DFT results

AlC2SZr4 (P-6m2, No. 187) by r²SCAN => shear modulus 110 GPa, Young's modulus 264 GPa, Poisson ratio 0.20, density 5.65 g/cm³, hydrostatic bulk modulus 147 GPa, universal anisotropy index 0.02
MnNa3Np2Se6 (C2/m, No. 12) by r2SCAN+rVV10 => electron mass (along a) 3.5 m_e, electron mass (along b) 4.3 m_e, electron mass (normal to the ab plane) 42 m_e
BeSe2Zn (P3m1, No. 156) by r²SCAN => hole mass (in the ab plane) 0.73 m_e, hole mass (along c) 1.6 m_e
Zr7O8N4 (P-1) by GW (G₀W₀@r2SCAN) => theoretical band gap 4.09 eV